Calculated properties

monoclinic hafnium oxide, Zr at the Hf position next to the Cu interstitial (Zr_Hf–Cu_i), charge +2, spin 1/2, about C1 symmetry, nucleus: Hf with 7 O at 2.04 to 2.23 Å and 1 Cu at 2.55 Å, 2.55 Å from the atom with the most spin, the lower in isotropic coupling's size of 2 such
functional: DD-PBE0 on HSE06 geometries
remark: hardly checked against measurements for such a metal; the isotropic part lacks core polarization
isotropic ¹⁷⁷Hf hyperfine coupling a: -5.45 MHz
axial ¹⁷⁷Hf hyperfine coupling b (A∥ = a + 2b): -0.31 MHz